First-principles data

crystal, space group, theory, theoretical smallest vertical gap minus fundamental gap at the TASK level [eV]
AgZn2InS4, I-42m, TASK, 0.00
CsIn5S8, C2/m, TASK, 0.14
BaBS3, P1, TASK, 0.02
Mg2Zn3SeS4, I-4m2, TASK, 0.00
Ag2B2TeS3, C2, TASK, 0.39
Ca2In2Te5, P-3m1, TASK, 0.00
chalcopyrite CdSiAs2, -, TASK, 0.00
Al4Se3S, P63mc, TASK, 1.22
SrZnOTe, Cmcm, TASK, 0.07
C2H5N3S2, P21, TASK, 0.03